Computed values

[Fe(C6H5O2)(H2O)4]⁺(aq) (octahedral, quintet, ligand bound by 1 phenolic O and 1 phenolic OH, protonated at coordinated phenolic O; ligand, in any protonation state: catecholate) was studied in B3LYP-D4/C-PCM with no outer waters, where its bond distance between Fe and the ligand's phenolic O equals 1.978 Å, its bond length from Fe to the ligand's phenolic OH equals 2.289 Å, its shortest Fe–OH2 bond length equals 2.154 Å and its length of the longest iron–water bond equals 2.202 Å.